amorphous InGaZnO4 of low density (5.53 g/cm³), Zn atom (with a share of the trapped electrons; neighbours O at 2.03, 2.05 and 2.09 Å; nearest metal In at 2.57 Å; 2.01 Å from the defect) at an O vacancy holding one H (charge -1; as H on metal; the missing O was bonded to 3 In and 1 Zn; nearest metals In at 1.7 Å, Zn at 2.0 Å, In at 2.5 Å, In at 2.7 Å and In at 2.8 Å) / r2SCAN ΔSCF (remark: not checked against measurements; a learned potential made the glass; it may ionize in a larger cell; metals trap two of the electrons, and in HSE06 such forms are almost never as stable as charge +1; without the cell's charged background, about 0.2 eV higher per unit of positive charge) / Zn 2p core-level shift (CLS) from the mean Zn binding energy in the pristine film 0.09 eV